Simulation summary

According to DFT-HSE06, N on O's site near the interface of amorphous HfO2 on amorphous InGa3Zn2O8 (1.5 Å into the amorphous InGa3Zn2O8 from interface 1, at a site bonded to 2 Ga + 1 Hf) (remark: one site in one model; a metastable level; the glass itself may hold the carrier; this method missed its lab check) has a transition level above valence band of amorphous InGa3Zn2O8 (0/-1) of 2.01 eV, a transition level below conduction band of amorphous InGa3Zn2O8 (0/-1) of 0.85 eV, a transition level above valence band of amorphous HfO2 (0/-1) of 1.49 eV and a transition level below conduction band of amorphous HfO2 (0/-1) of 4.06 eV.